Simulation summary

Formula & Case & Method & Remark & Result \\
\hline
bare Ta(110) & O atom (bonded to C, and to 3 Ta of the surface; one of 4 alike) of intact adsorbed Mo(CO)6, coverage 0.81 per nm² & r2SCAN+rVV10 & - & internuclear distance of the oxygen-carbon bond 1.39 angstrom; shortest O–Ta_surf bond distance 2.23 angstrom; O-Ta bond length to surface (max) 2.28 angstrom; height above the topmost non-hydrogen atom of the adsorbate-free surface 1.5 angstrom \\
hydroxylated monoclinic HfO2(-111), with 2.3 terminal OH and 2.3 bridging OH per nm² & O atom (in C3H8AlO2; bonded to C and Al, and to Hf of the surface) of the adsorbed product of the step O-AlMe(OiPr)* + H2O → O-Al(OH)(OiPr)* + CH4 (earlier: AlMe2(OiPr) monomer binds at O-H and loses Me as CH4), coverage 0.76 per nm² & r2SCAN+rVV10 & the product may have lower forms & internuclear distance of the oxygen-carbon bond 1.44 angstrom; internuclear distance of the oxygen-aluminum bond 1.79 angstrom; r(O_ads–Hf_surf) 2.26 angstrom; height above the topmost non-hydrogen atom of the adsorbate-free surface 0.7 angstrom \\
a-Al₂O₃ (7.2 F/nm²) & O atom (bonded to C and Al, and to Al of the surface) of intact adsorbed AlMe2(OiPr), coverage 0.90 × 10¹⁴ cm⁻² & r2SCAN+rVV10 & one small patch, and a learned potential made the glass; the surface is metastable, as it has a lower form; a bond of the surface opens & internuclear distance of the oxygen-carbon bond 1.48 angstrom; internuclear distance of the oxygen-aluminum bond 1.88 angstrom; r(O_ads–Al_surf) 1.82 angstrom; height above the topmost non-hydrogen atom of the adsorbate-free surface 0.3 angstrom \\
dehydrated a-SiO₂ (strained, exposed Si sites, 1.4 free OH nm⁻²) & O atom (bonded to C and Si; one of 2 alike) of intact adsorbed SiPh(OMe)3, coverage 0.69 × 10¹⁴ cm⁻² & r2SCAN+rVV10 & one small patch, and a learned potential made the glass; the surface is metastable, as it has a lower form; at best metastable, as a reacted form is lower & internuclear distance of the oxygen-carbon bond 1.43 angstrom; internuclear distance of the oxygen-silicon bond 1.60 angstrom; height above the topmost non-hydrogen atom of the adsorbate-free surface 2.2 angstrom \\
pristine hexagonal La₂O₃(0001) & O atom (bonded to C, and to La of the surface; accepting an H bond from O) of intact adsorbed acetylacetone (enol), coverage 0.83 × 10¹⁴ cm⁻² & r2SCAN+rVV10 & at best metastable, as a reacted form is lower & internuclear distance of the oxygen-carbon bond 1.31 angstrom; r(O_ads–La_surf) 2.48 angstrom; d(H···A) of the H-bond accepted from O 1.62 angstrom; height above the topmost non-hydrogen atom of the adsorbate-free surface 1.7 angstrom \\
pristine tungsten (110) substrate & O atom (bonded to C and Si, and to W of the surface; one of 2 alike) of intact adsorbed Si(OEt)4, coverage 0.88 × 10¹⁴ cm⁻² & r2SCAN+rVV10 & partly dissociated, with a bond stretched by over 18%; at best metastable, as a reacted form is lower & internuclear distance of the oxygen-carbon bond 1.44 angstrom; internuclear distance of the oxygen-silicon bond 1.76 angstrom; r(O_ads–W_surf) 2.18 angstrom; height above the topmost non-hydrogen atom of the adsorbate-free surface 2.3 angstrom \\
pristine TiN (100) facet & O atom (in CO; bonded to C) of the adsorbed product of the step W(CO)6 → W(CO)5* + CO*, coverage 0.86 × 10¹⁴ cm⁻² & r2SCAN+rVV10 & the program warned about the relaxation's electronic state; the product may have lower forms & internuclear distance of the oxygen-carbon bond 1.13 angstrom; height above the topmost non-hydrogen atom of the adsorbate-free surface 3.2 angstrom \\
clean (10-10) surface of wurtzite ZnO & O atom (in C5H7O2; bonded to C, and to Zn of the surface; one of 2 alike) of reacted acetylacetone (enol) (split into C5H7O2 (on Zn) and H (on O)), coverage 0.75 × 10¹⁴ cm⁻² & r2SCAN+rVV10 & other products may be lower & internuclear distance of the oxygen-carbon bond 1.28 angstrom; r(O_ads–Zn_surf) 2.08 angstrom; height above the topmost non-hydrogen atom of the adsorbate-free surface 1.5 angstrom \\